Computed values

Compound & Space group & Case & Functional & Remark & Result \\
\hline
Cu1 Ta1 Zn2(110) surface & P4mm & t$_{film}$ = 4.0 Å & HSE & - & calculated band gap 0.00 eV \\
Co4Cu3 & R-3m & (11-20) surface, 3.7 Å film & GGA-PBEsol & - & surface formation energy 2.48 J/m² \\
Mo8 Nb3 W1(001) surface & Immm & t$_{film}$ = 4.7 Å & PBEsol+DMFT & - & highest long-lived on-site d-electron moment in the paramagnetic (PM) phase 0.389 μB; highest instantaneous on-site magnetic moment of the d electrons 1.879 μB; quasiparticle mass enhancement 1/Z 1.229 \\
Fe1 Rh2 S4 & I4$_1$/amd & In replacing Fe (In$_{Fe}$), 1 out of 4 & HSE & doubtful: the cell isn't fully relaxed & density of electronic states g(E) within roughly 0.4 eV on either side of the Fermi level 0.223 states/eV per atom; spin polarisation near the Fermi level -68.59 %; net spin magnetization integrated over the cell 11.07 μB; largest atomic spin magnetic moment 3.529 μB \\
Ag2Ga2Se3Po & C2 & neutral Se vacancy (site 1 of 2), 32-atom cell & B1WC & - & calculated width of the largest electronic gap close to E$_F$ 1.161 eV; calculated ε(lowest unoccupied) − ε(highest occupied) 1.161 eV \\
Ge2 Mo1 Zr2(100) surface & P4/mbm & t$_{film}$ = 6.8 Å & vdW-DF3-opt2 & - & work function φ 4.20 eV \\
In2 Sb4 Se4 Te5 & - & 2D sheet & WC & doubtful & VBM depth below vacuum 5.13 eV \\
Ga5P2Sb3 & R3m & - & PET-OMAD-S (machine-learned potential) & - & lowest Γ-point phonon frequency excluding acoustic modes (imaginary reported as negative) 34.29 cm⁻¹ \\
C4 Mo1 Ti3(11$\bar{2}$0) surface & R$\bar{3}$m & t$_{film}$ = 4.6 Å & HSE & - & density of electronic states g(E) within roughly 0.2 eV on either side of the Fermi level 0.288 states/eV per atom \\
I3 K2 Rb1 & Immm & - & LDA & - & directionally averaged hole effective mass (harmonic mean) 1.054 m0 \\
ordered CdS$_{0.4}$Se$_{0.6}$(100) surface & I$\bar{4}$m2 & t$_{film}$ = 6.3 Å & r2SCAN+D3(BJ) & - & surface formation energy 0.55 J/m² \\
Al8PAs5Sb2 & Pm & neutral P-on-As antisite (site 5 of 5), 48-atom cell & GGA-PBEsol & - & calculated width of the largest electronic gap close to E$_F$ 0.789 eV; calculated ε(lowest unoccupied) − ε(highest occupied) 0.789 eV \\
Br1 Cl3 Pd1 Tl2 & Amm2 & Pb replacing Tl (Pb$_{Tl}$), 1 out of 8 & HSE & - & calculated width of the largest electronic gap close to E$_F$ 2.022 eV; calculated ε(lowest unoccupied) − ε(highest occupied) 0.000 eV \\
C1 Nb1 V1 & P3m1 & P replacing C (P$_{C}$) (next to 6 V), 1 out of 12 & r²SCAN & - & cell parameter a 3.055 Å; unit-cell parameter c 14.23 Å; mean dopant-site bond length (CN = 6) 2.221 Å; ΔV$_{atom}$/V$_{atom}$ 2.099 % \\
Cs1 Mo2 O8 V1 & P$\bar{3}$ & Nb replacing Mo (Nb$_{Mo}$), 1 out of 6 & r²SCAN & doubtful: the result may have an error that comes from the set-up or the analysis & largest atomic spin magnetic moment 1.248 μB \\
ordered Mg$_{0.5}$Zn$_{0.5}$S & P$\bar{4}$m2 & As replacing S (As$_{S}$), 1 out of 16 & r²SCAN & - & cell parameter a 3.899 Å; unit-cell parameter c 5.619 Å; mean dopant-site bond length (CN = 4) 2.513 Å; ΔV$_{atom}$/V$_{atom}$ 1.225 % \\